Q: What does HSE06 give for O vacancy with added F near the amorphous HfO2/amorphous In2O3 interface (0.0 Å into the amorphous HfO2 from interface 1) (remark: one site in one model; a lower structure may be missing; not checked against measurements)?
A: The binding energy with respect to atomic F (positive = exothermic binding) at EF = EV of amorphous In2O3 is 2.96 eV, the binding energy with respect to atomic F (positive = exothermic binding) at EF = EV + Eg/2 of amorphous In2O3 is 3.98 eV and the binding energy with respect to atomic F (positive = exothermic binding) at EF = EC of amorphous In2O3 is 5.00 eV.

Q: What does HISS give for O vacancy with added F near the amorphous Al2O3/amorphous In3GaZn2O8 interface (0.4 Å into the amorphous Al2O3 from interface 1) (remark: one site in one model; a lower structure may be missing; not checked against measurements)?
A: The binding energy with respect to atomic F (positive = exothermic binding) at EF = EV of amorphous In3GaZn2O8 is 1.99 eV, the binding energy with respect to atomic F (positive = exothermic binding) at EF = EV + Eg/2 of amorphous In3GaZn2O8 is 3.58 eV and the binding energy with respect to atomic F (positive = exothermic binding) at EF = EC of amorphous In3GaZn2O8 is 5.17 eV.

Q: What does HISS give for Al on Ga's site with added F near the interface of amorphous Al2O3 on amorphous InGaZnO4 (2.2 Å into the amorphous InGaZnO4 from interface 1) (remark: one site in one model; includes a wider rearrangement of the stack; an unsure charge correction; not checked against measurements)?
A: The binding energy with respect to atomic F (positive = exothermic binding) at EF = EV + Eg/2 of amorphous InGaZnO4 is 2.22 eV.

Q: What does HISS give for O vacancy with added F near the amorphous HfO2/amorphous InGaZnO4 interface (2.4 Å into the amorphous InGaZnO4 from interface 1) (remark: one site in one model; includes a wider rearrangement of the stack; a lower structure may be missing; not checked against measurements)?
A: The binding energy with respect to atomic F (positive = exothermic binding) at EF = EV of amorphous InGaZnO4 is 1.21 eV, the binding energy with respect to atomic F (positive = exothermic binding) at EF = EV + Eg/2 of amorphous InGaZnO4 is 2.99 eV and the binding energy with respect to atomic F (positive = exothermic binding) at EF = EC of amorphous InGaZnO4 is 4.76 eV.

Task: estimate the HSE06 result for O vacancy with added F near the amorphous HfO2/amorphous In3GaZn2O8 interface (2.0 Å into the amorphous HfO2 from interface 1) (remark: one site in one model; a lower structure may be missing; not checked against measurements).
Answer: binding energy with respect to atomic F (positive = exothermic binding) at EF = EV of amorphous In3GaZn2O8 2.18 eV, binding energy with respect to atomic F (positive = exothermic binding) at EF = EV + Eg/2 of amorphous In3GaZn2O8 3.31 eV and binding energy with respect to atomic F (positive = exothermic binding) at EF = EC of amorphous In3GaZn2O8 4.44 eV

Q: What does HSE06 give for an O vacancy with added F near the interface of amorphous HfO2 on amorphous InGaZn4O7 (0.9 Å into the amorphous InGaZn4O7 from interface 2) (remark: one site in one model; a nearby site is lower; a lower state of another sort isn't counted; a lower structure may be missing; not checked against measurements)?
A: The binding energy with respect to atomic F (positive = exothermic binding) at EF = EV of amorphous InGaZn4O7 is 4.20 eV and the binding energy with respect to atomic F (positive = exothermic binding) at EF = EV + Eg/2 of amorphous InGaZn4O7 is 5.43 eV.

Task: estimate the r²SCAN result for O vacancy with added F near the amorphous Al2O3/amorphous InGaZn4O7 interface (6.4 Å into the amorphous InGaZn4O7 from interface 1) (remark: one site in one model; a lower structure may be missing; not checked against measurements).
Answer: binding energy with respect to atomic F (positive = exothermic binding) at EF = EV of amorphous InGaZn4O7 4.26 eV and binding energy with respect to atomic F (positive = exothermic binding) at EF = EV + Eg/2 of amorphous InGaZn4O7 4.92 eV

Task: estimate the HSE06 result for a Si dangling bond (backed by three Si, a centre of the Pb family) with added F near the interface of SiO2 layer on Si(110) (0.8 Å into the Si from interface 2) (remark: one site in one model; the site was built around H, so may be tight; a lower structure may be missing; not checked against measurements).
Answer: F binding energy at fixed charge state q = 0 (free-atom reference, positive = bound) 5.35 eV, binding energy Eb with respect to a free F atom (EF at the Si VBM, Eb > 0 if bound) 5.18 eV, binding energy relative to an isolated F atom with the Fermi level at Si midgap (positive = bound) 5.35 eV and energy required to remove F as a free atom with EF at the bottom of the Si conduction band 5.35 eV

Q: What does HISS give for O vacancy with added F near the amorphous SiO2/amorphous InGaZnO4 interface (2.2 Å into the amorphous InGaZnO4 from interface 1) (remark: one site in one model; a lower structure may be missing; not checked against measurements)?
A: The binding energy with respect to atomic F (positive = exothermic binding) at EF = EV of amorphous InGaZnO4 is 2.31 eV and the binding energy with respect to atomic F (positive = exothermic binding) at EF = EV + Eg/2 of amorphous InGaZnO4 is 4.08 eV.

Task: estimate the HISS result for an O vacancy with added F near the interface of amorphous HfO2 on amorphous InGa3Zn2O8 (0.2 Å into the amorphous HfO2 from interface 1) (remark: one site in one model; includes a wider rearrangement of the stack; a lower structure may be missing; not checked against measurements).
Answer: binding energy with respect to atomic F (positive = exothermic binding) at EF = EV of amorphous InGa3Zn2O8 1.09 eV, binding energy with respect to atomic F (positive = exothermic binding) at EF = EV + Eg/2 of amorphous InGa3Zn2O8 3.00 eV and binding energy with respect to atomic F (positive = exothermic binding) at EF = EC of amorphous InGa3Zn2O8 4.90 eV

Q: What does r²SCAN give for a Ge dangling bond (backed by two O and one Ge) with added F near the interface of GeO2 on Ge(001) (model 2) (1.2 Å into the amorphous GeO2 from interface 1) (remark: one site in one model; the site was built around H, so may be tight; a lower structure may be missing; not checked against measurements)?
A: The F binding energy at fixed charge state q = 0 (free-atom reference, positive = bound) is 5.12 eV, the binding energy Eb with respect to a free F atom (EF at the Ge VBM, Eb > 0 if bound) is 4.81 eV, the binding energy relative to an isolated F atom with the Fermi level at Ge midgap (positive = bound) is 4.94 eV and the energy required to remove F as a free atom with EF at the bottom of the Ge conduction band is 4.99 eV.

Q: What does HSE06 give for a Ga dangling bond (backed by two As and one O) with added F near the interface of Al2O3 on cation-terminated In0.5Ga0.5As(001) (0.4 Å into the In0.5Ga0.5As from interface 1, the upper cation-terminated (001) face of In0.5Ga0.5As against Al2O3) (remark: one site in one model; the site was built around H, so may be tight; a lower structure may be missing; not checked against measurements)?
A: The F binding energy at fixed charge state q = 0 (free-atom reference, positive = bound) is 5.24 eV, the binding energy of F in the p-type limit (EF at the In0.5Ga0.5As VBM, free-atom reference, positive if bound) is 4.39 eV, the binding energy relative to an isolated F atom with the Fermi level at midgap of In0.5Ga0.5As (positive = bound) is 4.65 eV and the binding energy relative to an isolated F atom with the Fermi level at the conduction band minimum of In0.5Ga0.5As (positive = bound) is 4.91 eV.

Task: estimate the HISS result for an O vacancy with added F near the interface of amorphous HfO2 on monolayer MoS2 (1.1 Å into the amorphous HfO2 from interface 1) (remark: one site in one model; the defect moves or rebonds away from this site; a lower structure may be missing; not checked against measurements).
Answer: binding energy (positive if bound) relative to a free F atom (Fermi level at the VBM of monolayer MoS2) 3.07 eV, binding energy (positive if bound) relative to a free F atom (Fermi level at mid-gap of monolayer MoS2) 4.14 eV and binding energy (positive if bound) relative to a free F atom (Fermi level at the CBM of monolayer MoS2) 5.22 eV

Q: What does HSE06 give for a Si dangling bond (backed by two N and one O) with added F near the interface of Si2N2O on Si(001) (3.4 Å into the amorphous Si2N2O from interface 2) (remark: one site in one model; the site was built around H, so may be tight; a lower structure may be missing; not checked against measurements)?
A: The F binding energy at fixed charge state q = 0 (free-atom reference, positive = bound) is 5.84 eV, the binding energy Eb with respect to a free F atom (EF at the Si VBM, Eb > 0 if bound) is 4.06 eV, the binding energy relative to an isolated F atom with the Fermi level at Si midgap (positive = bound) is 4.62 eV and the energy required to remove F as a free atom with EF at the bottom of the Si conduction band is 5.18 eV.

Q: What does HSE06 give for a Si dangling bond (backed by three C) with added F near the interface of SiO2 on the polar faces of 4H-SiC (model 2) (0.8 Å into the 4H-SiC from interface 1, the Si face, (0001), of 4H-SiC against SiO2) (remark: one site in one model; the site was built around H, so may be tight; a lower structure may be missing; not checked against measurements)?
A: The F binding energy at fixed charge state q = 0 (free-atom reference, positive = bound) is 6.01 eV, the binding energy relative to an isolated F atom (positive if bound) with the Fermi level at the 4H-SiC valence band maximum is 4.24 eV, the F binding energy Eb (free-atom reference, positive if bound, EF at 4H-SiC midgap) is 5.80 eV and the energy gain on capture of a neutral F atom from vacuum (Fermi level at the 4H-SiC conduction-band minimum, positive if exothermic) is 5.80 eV.

Task: estimate the HSE06 result for a Si dangling bond (backed by two Si and one O) with added F near the interface of La-doped HfO2/SiO2 on Si(001) (0.5 Å into the Si from interface 1, the upper (001) face of Si against SiO2) (remark: one site in one model; the site was built around H, so may be tight; a lower structure may be missing; not checked against measurements).
Answer: F binding energy at fixed charge state q = 0 (free-atom reference, positive = bound) 6.17 eV, binding energy Eb with respect to a free F atom (EF at the Si VBM, Eb > 0 if bound) 5.95 eV, binding energy relative to an isolated F atom with the Fermi level at Si midgap (positive = bound) 6.17 eV and energy required to remove F as a free atom with EF at the bottom of the Si conduction band 6.16 eV

Task: estimate the r²SCAN result for an O vacancy with added F near the interface of Al2O3 on GaN(0001) (0.8 Å into the amorphous Al2O3 from interface 1, the Ga face, (0001), of GaN against Al2O3) (remark: one site in one model; a lower structure may be missing; not checked against measurements).
Answer: binding energy of F in the p-type limit (EF at the GaN VBM, free-atom reference, positive if bound) 5.13 eV and binding energy relative to an isolated F atom with the Fermi level at midgap of GaN (positive = bound) 6.32 eV